DFT results

Nb2Ru3 (R-3m)
functional: revTPSS
remark: doubtful: it includes the strain energy of another functional's geometry
heat of formation: 0.17 eV per atom

3R-MoSSe
functional: optB88-vdW
heat of formation: -0.85 eV per atom

TaWMoP$_{3}$ (P3m1)
functional: r²SCAN
remark: doubtful: it includes the strain energy of another functional's geometry
heat of formation: -0.68 eV per atom

PtNiCu$_{2}$ (C2/m)
functional: PBE
heat of formation: -0.09 eV per atom

In$_{4}$GaP$_{3}$Sb$_{2}$ (R3m)
functional: SCAN
remark: doubtful: it includes the strain energy of another functional's geometry
heat of formation: -0.18 eV per atom

V$_{3}$Pb (P6$_{3}$/mmc)
functional: PBEsol
heat of formation: 0.20 eV per atom

Pt$_{2}$Ni$_{2}$SiGe$_{3}$ (Pm)
functional: PBEsol
heat of formation: -0.49 eV per atom

GaAlAs2 (P3m1), P3m1 order with 33% unlike pairs
functional: PBE
heat of formation: -0.40 eV per atom

Hg$_{2}$ZnS$_{3}$ (P3m1)
functional: MACE-MPA-0 (machine-learned potential)
heat of formation: -0.33 eV per atom

SrHfI$_{2}$ (P$\bar{3}$m1)
functional: PBE
remark: doubtful: it includes the strain energy of another functional's geometry
heat of formation: -0.41 eV per atom

hexagonal pentatitanium trisilicide
functional: MACE-MPA-0 (machine-learned potential)
heat of formation: -0.78 eV per atom
measured: formation enthalpy = -579 kJ/mol (hexagonal)

GaAl$_{2}$BN$_{4}$ (Cm)
functional: LDA
remark: doubtful: it includes the strain energy of another functional's geometry
heat of formation: -1.42 eV per atom

TaVC (P3m1)
functional: PBE
heat of formation: -0.53 eV per atom

PtRhCo2 (R-3m)
functional: PBE
remark: doubtful: it includes the strain energy of another functional's geometry
heat of formation: 0.04 eV per atom

HgSnN$_{2}$ (P$\bar{6}$m2)
functional: vdW-DF
heat of formation: 0.89 eV per atom

Bi$_{2}$ScFeO$_{6}$ (Cm)
functional: RPBE
remark: doubtful: it includes the strain energy of another functional's geometry
heat of formation: -1.62 eV per atom

BaTiS3 (R3m)
functional: PBE
heat of formation: -1.63 eV per atom

V$_{2}$Pt$_{2}$SSe$_{7}$ (P3m1)
functional: PBE+D3(BJ)
heat of formation: -0.50 eV per atom

Y$_{5}$Cr$_{2}$B$_{7}$ (Cmmm)
functional: PBE
heat of formation: -0.01 eV per atom

Ba$_{2}$BiTaO$_{6}$ (P4/mmm)
functional: PBE
remark: doubtful: it includes the strain energy of another functional's geometry
heat of formation: -2.35 eV per atom

wurtzite aluminum antimonide
functional: PBEsol
heat of formation: -0.12 eV per atom
measured: AlSb (F-43m): formation enthalpy = -50.4 kJ/mol, or -0.261 eV/atom (298 K)

InAl7N8 (Cm)
functional: LDA
remark: doubtful: it includes the strain energy of another functional's geometry
heat of formation: -1.55 eV per atom

SiSeBr$_{2}$ (C2/m)
functional: PET-OMAD-S (machine-learned potential)
remark: doubtful: it includes the strain energy of another functional's geometry
heat of formation: -0.16 eV per atom

CdSnO2 (P4mm)
functional: PBE+D3
heat of formation: -1.12 eV per atom

Sc₂TiAlO₆ (P4/mmm)
functional: PBEsol
remark: doubtful: it includes the strain energy of another functional's geometry
heat of formation: -2.90 eV per atom

molybdite (molybdenum(VI) oxide)
functional: PBEsol
remark: doubtful: it includes the strain energy of another functional's geometry
heat of formation: -2.07 eV per atom
measured: formation enthalpy = -180.3 kcal/mol, or -1.955 eV/atom (orthorhombic MoO3 type, 298 K)

TiTaSi4 (P21/m), P21/m order with 67% unlike pairs
functional: LDA
heat of formation: -0.52 eV per atom

ordered VSe$_{1.5}$Te$_{0.5}$ (P3m1)
functional: PBE
remark: doubtful: it includes the strain energy of another functional's geometry
heat of formation: -0.57 eV per atom

WFe2B3 (C2/m)
functional: PBE
heat of formation: -0.30 eV per atom

Pt$_{3}$NiSe$_{4}$ (R3m)
functional: MACE-MPA-0 (machine-learned potential)
remark: doubtful: it includes the strain energy of another functional's geometry
heat of formation: -0.24 eV per atom

HfZrGe$_{2}$O$_{8}$ (Pm)
functional: r²SCAN
heat of formation: -2.74 eV per atom

HfZrWNb2N5 (Imm2)
functional: r²SCAN
remark: doubtful: it includes the strain energy of another functional's geometry
heat of formation: -1.25 eV per atom